Calculated properties

DFT-PBEsol predicts that Ca2ScPt7P3 (I-4m2) has a resistivity of a square wire of width 8 nm at 300 K of 63.1 micro-ohm cm.
DFT-PBEsol predicts that ScHf6N8 (Fm-3m) has a resistivity of a square wire of width 8 nm at 300 K of 23.0 micro-ohm cm.
DFT-PBEsol gives Nb3Mo (Fm-3m) a resistivity of a square wire of width 8 nm at 300 K of 16.4 micro-ohm cm.
DFT-PBEsol predicts that L21 ScPd2Al has a resistivity of a square wire of width 8 nm at 300 K of 27.0 micro-ohm cm.